Q: What does RPBE//r2SCAN+rVV10 give for the etch step (*Si)GeCl3 + *Si-Cl → *Si-*Si + GeCl4(g), where the two that stay were already bonded before the step (GeCl4 leaving, with a neighbour's Cl; once the site has reacted with 2 Cl2; Ge in place of the reacting Si atom) on Si(100) 2×1 with both atoms of every dimer bearing one Cl (1.18 nm² cell) (remark: r2SCAN+rVV10 missed its lab check on desorption; a better way to the gas may need less; includes the strain of a crowded layer)?
A: The energy to desorb the gaseous product is -0.23 eV.

Task: estimate the HSE06 on r2SCAN geometries result for an H atom (neighbours Ga at 1.59 Å (which has 3 O), In at 2.36 Å (4 O); nearest O at 2.55 and 2.58 Å) at an O vacancy holding one H (charge +1; as H on metal; the missing O was bonded to 2 In, 1 Ga and 1 Zn; nearest metals Ga at 1.8 Å, Zn at 2.2 Å, In at 2.6 Å, In at 2.8 Å and Ga at 3.3 Å) in amorphous InGaZnO₄ cooled from the melt at 270 K/ps (remark: such values missed their lab check, which had only other elements; a learned potential made the glass).
Answer: electric quadrupole coupling constant C_Q of the ²H nucleus 0.067 MHz and EFG tensor asymmetry 0.16